Computed values

Q: What does r2SCAN give for Sr2NiGa3Ge4 [P-4m2]?
A: The ρλ along the worst axis is 121 ×10⁻¹⁶ Ω m².

Task: estimate the r2SCAN result for GaNb$_4$C$_2$S [P-6m2].
Answer: ρλ along the worst axis 64.7 ×10⁻¹⁶ Ω m²